{"compound": "RbBiF6 (rubidium bismuth fluoride)", "space_group": "R-3, #148", "method": "r2SCAN+rVV10", "net magnetization [μ_B/atom]": 0.00}